First-principles data

Within PBEsol ΔSCF on r2SCAN+rVV10 geometries, a B atom (in BCl2; bonded to 2 Cl, and to 3 Cu of the surface) of the adsorbed product of the step BCl3 → BCl2* + Cl* on bare (111)-oriented copper surface (θ = 1.14 nm⁻²) (remark: its lab check passed, but had no case like this; the product may have lower forms) is found to have a B 1s core-level binding energy relative to EF (calibrated against one experimental peak) of 190.60 eV.

Within r2SCAN ΔSCF on r2SCAN+rVV10 geometries, a B atom (bonded to 4 H and B; 2.5 Å above the adsorbate-free surface's top heavy atom) of intact adsorbed B2H6 on fluorinated (001) surface of monoclinic HfO2 with a bridging F coverage of 7.6 nm⁻² (θ = 0.95 nm⁻²) (remark: its lab check passed, but had no case like this; one of several forms of this termination; the surface is metastable, as it has a lower form; at best metastable, as a reacted form is lower) is found to have a B 1s core-level binding energy (CLBE, from the surface's pre-adsorption vacuum level, aligned to one measured peak) of 196.10 eV.

Within HSE06 ΔSCF, an added B atom (bonded to 1 O at 1.36 Å and 2 Si at 2.08 Å; 0.9 Å into the Si from the interface) at a Si dangling bond (backed by two Si and one O) with B in place of the Si (charge 0; 0.9 Å into the Si from the interface) in a stack of HfO2/Si(001) interface (remark: atoms' shifts narrowly missed their lab check; one small model of the interface) is found to have a B 1s peak position in binding energy (zero at the Si VBM, one-point experimental calibration) of 189.81 eV.